Computed values

According to SevenNet-l3i5 (machine-learned potential), CoIr2PdGe4 (space group Pm) has a cell volume per atom of 15.5 Å³ per atom.

At the DFT-r2SCAN level, RbZnP (space group P63/mmc) shows an incompressibility of 41 GPa.

According to DFT-HSE06, Y2SeSF2 (space group P2/c) (2 + 2 superlattice) has a Se–neighbour distance averaged over the 7 closest atoms of 2.987 angstrom and a S–neighbour distance averaged over the 7 closest atoms of 2.948 angstrom.

According to rSCAN, ZrGaSn2 (space group I4/mmm) (remark: doubtful: it includes the strain energy of another functional's geometry) has a formation enthalpy of -0.20 eV per atom.